| crystal | space group | case | method | remark | result |
|---|---|---|---|---|---|
| the gas-phase dissociative ionization e⁻ + MoHCl → MoH⁺ + Cl + 2 e⁻ | - | - | ωB97M-V//ωB97X-D3(BJ) | not checked against measurements | thermodynamic energy threshold E_thr at 0 K 11.44 eV |
| amorphous HfO2 with 6.7×10¹⁴ OH/cm² | - | (cyclopentadienyl)tris(dimethylamido)hafnium adsorbed on a full inhibitor layer of butylphosphonic acid (bound by BuPO3H2 + OH* → PC4H10O3* + H2O; 3.3 per nm²), less one molecule per cell,, cell footprint 1.19 nm² | r²SCAN+rVV10 | one patch of a glass that a learned potential made | nearest-neighbor distance from the molecule's N to inhibitor H 1.71 Å; Δz of the precursor's Hf from the undisturbed layer's top heavy atom, positive above it -0.9 Å; net Bader charge of the adsorbed molecule 0.10 e |
| bcc Mo(001)/O/bcc Mo(001) junction with 28.5 O atoms per nm² | - | stacking from bottom to top, close-packed rows parallel | PBEsol + Landauer transport | the same calculation in r2SCAN missed its lab check on sharp joins of pure metals; an idealized interface; a lower structure may exist | spin-up resistance-area product 15.4 fΩ m²; AR_↓ 14.2 fΩ m² |
| Au2Be | I4/mmm | - | r²SCAN + SOC + Boltzmann transport | the same calculation in r2SCAN missed its lab check | electrical resistivity due to phonon scattering at 295 K, current along a 9.58 micro-ohm cm; c-axis phonon-limited resistivity at 295 K 9.93 micro-ohm cm; phonon-limited electrical resistivity at 295 K, averaged over directions 9.70 micro-ohm cm |
| AlN(10-10), with one NH2 on each top Al and one H on each top N | - | surface N atom (bonded to 3 H and Al; donating an H bond to F, donating an H bond to N; 0.1 Å above the adsorbate-free surface's top heavy atom) beside the adsorbed product of the step N-H* + WF6 → N-WF5* + HF, coverage 1.08 per nm² | HSE06 ΔSCF on r²SCAN+rVV10 geometries | its lab check passed, but had no case like this; the product may have lower forms | N 1s XPS binding energy referred to the vacuum level of the surface before adsorption and calibrated to a single measured peak 404.18 eV; N 1s CLS relative to the substrate component 3.24 eV |
| decomposition of chemisorbed or physisorbed AlH(CH3)Cl to surface-bound AlH(CH3) and Cl on Al/Rh-terminated RhAl(110) | - | - | rev-vdW-DF2 | - | Al–Cl distance in the transition state, breaking bond 2.83 Å; magnitude of the TS imaginary frequency with the slab atoms held fixed 69 cm-1; net Bader charge on the adsorbate in the activated complex 0.23 e; ZPE difference between transition state and initial state -0.02 eV |
| amorphous In-Ga oxide (In:Ga = 1:5) | - | In atom (neighbours O at 2.08, 2.10, 2.11, 2.23, 2.24 and 2.33 Å; nearest metal Ga at 2.96 Å; 3.99 Å from the defect) at an O vacancy holding one H (charge 0; as H on metal; the missing O was bonded to 3 Ga; nearest metals Ga at 1.6 Å, Ga at 1.9 Å, Ga at 2.3 Å, Ga at 3.4 Å and Ga at 3.6 Å) | r²SCAN | a learned potential made the glass; this form is never the stable one in HSE06 | spin-up minus spin-down s-electron count in the atomic PAW sphere 0.001 electrons; p-orbital spin population in the atom's PAW sphere -0.001 electrons; spin-up minus spin-down d occupation in the atom's PAW sphere 0.000 electrons |
| clean (001) surface of silicon with 2×1 periodicity | - | reaction NH3(g) → NH2* + H* (dissociative adsorption) at neighbouring atoms of two dimers in one row (bare Ge and bare Ge), cell cross-section 2.36 nm² parallel to the surface | transition-state theory on r²SCAN+rVV10 | this method missed its lab check on barriers; a state with two lone dangling bonds may have a lower, spin-polarized form | log10 of the number of barrier crossings per second per free site from the gas at 1 Torr, 600 °C 2.5; log10 of the number of barrier crossings per second per free site from the gas at 1 Torr, 800 °C 2.5; log10 of the number of barrier crossings per second per free site from the gas at 1 Torr, 1000 °C 2.5 |